Task: estimate the PBE result for ZrTi$_{3}$Si$_{4}$ in Pm, no. 6.
Answer: formation energy per atom -0.8 eV atom⁻¹